harmonic transition-state theory on optB88-vdW//rev-vdW-DF2 gives the bond-breaking step RhCl(PF3)2* → Rh(PF3)2* + Cl* on aluminum-precovered rhodium (111), 11.4 Al nm⁻² (surface cell area 1.57 nm²) (remark: the same calculation in rev-vdW-DF2 missed its lab check on clean surfaces' barriers; the surface itself rearranges; counts from the reactant's rearranged layer; the top may be too high, as its layer is in a higher form than the reactant's; the search may have missed a lower arrangement of the layer; may be too fast, as any rise to the separated fragments isn't counted) a log10 of the reactive sticking coefficient at 300 °C of 0.0.

HISS gives interstitial Cl in amorphous In-Ga-Zn oxide (In:Ga:Zn = 1:3:2) (mean over sites) (remark: a learned potential made the glass; not checked against measurements; a lower hop is often missed; one hop doesn't show how mobile it is) a lowest single-jump migration energy of Cl (charge -1) of 1.38 eV.